Computed values

## MnCoAl2 in I4/mmm
GGA-PBEsol results
theoretical band gap: 0.0 eV

## Bi2Ca3O7 in Cmc2_1, (100) surface
r2SCAN+rVV10 results
remark: perhaps lowered by a distortion
surface energy: 0.9 J/m²